| Crystal | Space group | Case | Theory | Remark | Orbital contribution to the transverse MR ratio (3-axis avg., B·λ = 100 T·nm) [%] | Orbital contribution to the transverse MR ratio (3-axis avg., B·λ = 1000 T·nm) [%] | Longitudinal Lorentz-force magnetoresistance Δρ/ρ0 (three-axis mean, B × mean free path = 100 T nm) [%] | Longitudinal Lorentz-force magnetoresistance Δρ/ρ0 (three-axis mean, B × mean free path = 1000 T nm) [%] |
|---|---|---|---|---|---|---|---|---|
| Tl3Ca | No. 221 | cell and coordinates from the r²SCAN meta-GGA | r2SCAN + spin-orbit coupling + Boltzmann transport with a constant mean free path | not checked against measurements | 1.1 | 25 | 0.28 | 5.2 |